Computed values

Calculations on Ba2ZrTiO6 (Fm-3m) with GGA-PBE yield a frequency of the lowest Γ-point optical mode (negative values denote imaginary frequencies) of 84.10 cm^-1, an average ε∞ of 5.636, a polarization-averaged long-wavelength refractive index of 2.374 and a signed birefringence (nε − nω) of 0.000.

With r²SCAN, we obtain for TaZrC2 (P4/mmm) a volume per atom of 12.0 A^3/atom.

Calculations on Mg₂PbZrO₆ (Fm-3m, No. 225) with GGA-PBEsol yield a crystal density of 5.282 g/cm³, a mean nearest-neighbor separation of 2.212 Å, an a of 8.229 Å and a ⟨d⟩ from the Mg site to its 12 NNs of 2.909 Å.

With GLLB-SC, we obtain for a 2D sheet of Sn₃S₄Se₂ (in-plane strain: +0.5%, biaxial) a calculated Eg (direct) of 2.016 eV.

With GGA-PBEsol, we obtain for alpha-GeTe (R3m) (-1.6% biaxial strain in the (11-20) plane) a frequency of the lowest Γ-point optical mode (negative values denote imaginary frequencies) of 62.01 cm^-1.

Calculations on Nb2ZrRe (P2/m) with GGA-PBEsol yield a density of states within about 0.2 eV of the Fermi energy of 0.966 states/eV per atom and a mean Fermi speed of 4.439 10⁵ m/s.

With PET-OMat-S (machine-learned potential), we obtain for Sr2ZrRuO6 (P4/mmm) (at 2 GPa) a volume per atom of 13.4 A^3/atom.

With DFT-LDA, we obtain for RhAgCd2 (Fm-3m) (on the lattice of AuAgCd2) (remark: without LO-TO splitting) a maximum zone-center phonon frequency (no LO-TO splitting) of 156 cm^-1.

Calculations on Hf2Ti3N5 (I4/mmm) with GGA-PBE yield a density of states within about 0.2 eV of the Fermi energy of 0.384 states/eV per atom.

Calculations on InAl2As2Sb (Cm) with GGA-PBE yield an enthalpy of formation of -0.30 eV atom⁻¹.

With GGA-PBE, we obtain for α-lithium metaaluminate (biaxially strained by +2% in the (0001) plane, cell otherwise fixed) (remark: without LO-TO splitting) a maximum zone-center phonon frequency (no LO-TO splitting) of 678 cm^-1.

Calculations on a 2D sheet of palladium ditelluride (PdTe₂) with GGA-PBEsol (remark: doubtful) yield an electron band mass of 1.27 m0.